{"compound": "V2Ru3Zn", "space_group": "P4/mmm", "system": "-0.8% uniaxial strain along [001]", "method": "BEEF-vdW", "volume per atom [Å3/atom]": 14}
{"compound": "Ca3Ti2O7", "space_group": "I4/mmm", "method": "r2SCAN", "volume per atom [Å3/atom]": 12}